| compound | symmetry | system | method | remark | result | measured |
|---|---|---|---|---|---|---|
| Rh₇Ag | Fm3̄m | - | r2SCAN+rVV10 | - | N(E) within ~0.2 eV of EF 1.441 states/eV per atom | - |
| CuGe2O5 | P-1 | on the lattice of CdGe2O5 | r2SCAN meta-GGA | - | CBM effective mass 1.39 mₑ | - |
| GeSb2S2Te2 | Imm2 | - | PET-OMAD-S (machine-learned potential) | - | cell volume per atom 27.3 Å³/atom | - |
| Lu₄CO₃ | Cmmm | -4.5% (001) biaxial strain, out-of-plane dimension fixed | r2SCAN meta-GGA | - | N(E) within ~0.2 eV of EF 0.222 states/eV per atom; mean in-plane normal stress in the tension-positive convention -22.94 GPa | - |
| B2Sb4N3P3 | P3m1 | - | DFT-LDA | - | N(E) within ~0.4 eV of EF 0.318 states/eV per atom | - |
| CoPt₄Fe₃ | I4/mmm | - | EAM (force field) | not the ground state | cell volume per atom 12.8 Å³/atom | - |
| FeIr₇ | Fm3̄m | - | DFT (PBEsol) | - | N(E) within ~0.4 eV of EF 0.961 states/eV per atom; largest single-site spin moment (m_max) 2.624 μB | - |
| NbRh7 | Fm-3m | - | MACE-MPA-0 (machine-learned potential) | without LO-TO splitting | top zone-centre optical mode 231 1/cm | - |
| MnFeCoNi | R3m | - | optPBE-vdW | - | N(E) within ~0.2 eV of EF 1.433 states/eV per atom; ⟨vF⟩ 2.524 10⁵ m/s; spin polarisation in the vicinity of the Fermi level -6.87 %; largest single-site spin moment (m_max) 2.020 μB | - |
| Sr2NiPdS4 | C2/m | - | GW (G0W0 from r2SCAN) | - | calculated lowest direct bandgap 0.779 eV | - |
| BeBr₂ | Ibam | - | r2SCAN meta-GGA | - | harmonic mean of the directional hole effective masses 2.426 mₑ | - |
| Mg₃IrAu₂ | P4/mmm | - | DFT (PBEsol) | without LO-TO splitting | top zone-centre optical mode 313 1/cm | - |
| CoAgAu₅ | R3m | FM spin arrangement | v2-sregTM | - | net spin moment 0.26 μB/atom | - |
| HgTl2PbBr4 | C2/m | -1% biaxial strain in the (100) plane | GLLB-SC | - | CBM effective mass 0.38 mₑ | - |
| SeO2 | Pmc21 | +1.5% biaxial strain in the (100) plane, other dimensions held | HSE06+D3 | - | photon energy at which the absorption coefficient reaches 10 μm⁻¹ 5.688 eV; optical reflectance for 589 nm light 9.519 %; refractive index at 589 nm 1.892; k at 589 nm 0.000; refractive index at 193 nm 2.357; k at 193 nm 0.877 | unstrained SeO2 (P42/mbc): refractive index = 1.76 (at 589 nm) |
| CrWNi₁₀ | Cm | - | HSE06 hybrid DFT | - | N(E) within ~0.4 eV of EF 0.354 states/eV per atom; spin polarisation in the vicinity of the Fermi level -17.49 %; largest single-site spin moment (m_max) 2.960 μB | - |